Simulation summary

Crystal & Symmetry & System & Method & Remark & Core-level S 2p binding-energy shift (relative to S on C's site at charge +2) [eV] \\
\hline
4H-silicon carbide & P63mc & defect pair of vanadium substituting for Si and S substituting for C, 4H polytype, charge +3, on the C site with 4 Si at 1.89 Å and the Si site with 4 C at 1.88 to 1.89 Å, atom: S with 3 Si at 2.20 Å and 1 V at 2.47 Å, part of the defect & PBEsol ΔSCF on r2SCAN geometries & such values missed their lab check, which had only other elements & -0.08 \\